Simulation summary

formula	system	theory	remark	result
atomic Cu incorporated interstitially in silicon-rich a-SiN:H ([H] = 13 at.%)	charge -1, Fermi level at mid-gap, mean over cells' lowest sites	r²SCAN+rVV10 on r²SCAN geometries	not checked against measurements; the glass is a bond-switching model; the guest binds to a flaw of the glass in some cells	solution energy relative to bulk Cu 1.70 eV; E_sol (ref. free Cu atom) -2.43 eV
H-terminated Si(001)-(2×1) apart from the reaction site, with one Ge atom in the nearest equivalent top-layer site not bonded to the reaction site	reaction SiH2Cl2(g) → SiH2Cl* + Cl* (dissociative adsorption) at the two atoms of one dimer (bare Si and bare Si), 2.36 nm² cell	transition-state theory on HSE06-D3(BJ)//r²SCAN+rVV10 with a CCSD(T) cluster correction	r2SCAN+rVV10 missed its lab check on barriers	log10 r (r in s⁻¹ per free site), from the gas phase at 1 Torr and 400 °C 2.7; log10 r (r in s⁻¹ per free site), from the gas phase at 1 Torr and 600 °C 2.4; log10 r (r in s⁻¹ per free site), from the gas phase at 1 Torr and 800 °C 2.3; log10 r (r in s⁻¹ per free site), from the gas phase at 1 Torr and 1000 °C 2.2; lg(k/s⁻¹), adsorbed state → TS, at 400 °C 11.0; lg(k/s⁻¹), adsorbed state → TS, at 600 °C 11.2
a-Si3N4 with 4.3 NH2/nm² and 4.3 NH/nm²	etch step (*N)2SiF2 + H2O(g) → (*N)SiF2(OH) + *NH (H2O breaking the Si-N back bond; once the site has reacted with 1 HF; the site also has a dative bond to *NH), at the Si that starts bonded to F at 1.64, F at 1.68, N at 1.86, N at 1.96 and N at 1.97 Å, whose 1.96 Å bond breaks, 1.16 nm² cell	RPBE//r²SCAN+rVV10	not checked against measurements; one patch of a glass that a learned potential made; one site of one small amorphous model; the surface is metastable, as it has a lower form	initial-state adsorption energy E_ad (negative for binding) -0.22 eV
ligand exchange reaction [FeCl2(H2O)4]⁺ + Cl⁻ → [FeCl3(H2O)3] + H2O in water	-	ωB97M-V/C-PCM//B3LYP-D4 with no outer waters	the same calculation in ωB97M-V/SMD missed its lab check	log stability constant (log₁₀ K) at 25 °C 9.2
Na–Ni pair (neutral atoms, isolated)	lowest electronic state found, the interaction energy over the bare nuclei's repulsion	scalar-relativistic r²SCAN	not checked against measurements	screening function at an interatomic distance of 1 Å 0.0106; screening function at an interatomic distance of 1.1 Å 0.00703; screening function at an interatomic distance of 1.2 Å 0.00467; screening function at an interatomic distance of 1.3 Å 0.00312; screening function at an interatomic distance of 1.4 Å 0.00210; screening function at an interatomic distance of 1.5 Å 0.00142
low-density a-InGaZnO4 (ρ = 5.24 g/cm³)	O atom (bonded to 1 In, 1 Ga and 1 Zn; 3.20 Å from the defect) at an O vacancy (charge +2; the missing O was bonded to 1 In, 1 Ga and 1 Zn; nearest metals In at 2.5 Å, Zn at 2.7 Å, Ga at 2.8 Å, Zn at 3.0 Å and In at 3.1 Å)	HSE06 on r²SCAN geometries	such values missed their lab check; a learned potential made the glass	C_Q(¹⁷O) 5.58 MHz
bare α-Al2O3(0001)	Cl atom (in Cl3Ge; bonded to Ge, and to Al of the surface) of reacted GeCl4 (split into Cl3Ge (on Al and O) and Cl (on Al)), coverage 0.73 per nm²	r²SCAN+rVV10	other products may be lower	bond distance R(Cl–Ge) 2.23 angstrom; r(Cl_ads–Al_surf) 2.40 angstrom; height z (z = 0 at the top heavy atom of the adsorbate-free surface) 2.5 angstrom
the reaction N(CH3)2* → CH3NCH2* + H* on Al/Rh-terminated RhAl(110)	-	optB88-vdW//rev-vdW-DF2	the same calculation in rev-vdW-DF2 missed its lab check	transition-state energy relative to the adsorbed reactant 0.69 eV
the gas-phase addition MoO2I2 + SiH4 → MoH(O)(SiH3O)I2	-	ωB97M-V//ωB97X-D3(BJ)	not checked against measurements	H(TS) − H(separated reactants) at 298 K on the singlet (S = 0) surface 83.4 kJ/mol
P21/c-phase ZrO2 with 12.5% of cation sites La, 6.25% of cation sites Si and 3.12% of O sites vacant to compensate charge	stress-free, one quasi-random Zr26La4Si2O62 cell	DFT-HSE06	-	average clamped static dielectric constant 21.6; lowest principal low-frequency permittivity at constant strain, electronic plus ionic 18.6; ε_2^S (static, ε_1^S ≤ ε_2^S ≤ ε_3^S, principal values) 21.7; largest principal static ε_r at constant strain 24.6
substitutional N on the O site in amorphous In-Ga-O (In:Ga = 1:2)	at an O site originally bonded to Ga at 1.87 Å, Ga at 1.88 Å, Ga at 2.04 Å	DD-PBE0	a learned potential made the glass; not checked against measurements, and a related check on crystals missed; a single hole may be bound too weakly; one site in one model	effective U of the defect -0.01 eV
splitting of surface-bound C2H2 into 2 surface-bound CH fragments on aluminum-terminated Al3Ti(110)	-	rev-vdW-DF2	not checked against measurements	ΔE_r (each adsorbed species calculated separately) 0.17 eV